- bilayer of WSiGeN4 (N-Si-N-W-N-Ge-N from the bottom) on MoSi2N4 with its upper layer shifted 7/12 of the cell's long diagonal from AbBcBbA AcCbCcA stacking, sites lettered from the bottom, anions in capitals, strained to a common lattice, AbBcBbA BaAcAaB is at 1/3: r2SCAN+rVV10 (remark: not checked against measurements) total energy minus that of the AbBcBbA BaAcAaB stacking 44.78 meV per unit cell, interlayer distance between facing atomic planes 3.134 angstrom, ΔV (top vacuum − bottom vacuum) -555.8 mV